r2SCAN meta-GGA predicts that Ga2TeS (space group R-3m, No. 166) has a cell volume per atom of 21.4 Å3/atom.